At the rev-vdW-DF2 level, Cd3Hg5O8 (space group P1) shows an energy of mixing from HgO and CdO in the Pnma structure of 7.081 meV/atom.